crystal  functional  remark  work of separation [J m⁻²]
Pm-3m ScAl3(100)/P2_1/c ZrO2(111)  r2SCAN+rVV10  this method failed a lab check: work of separation  1.42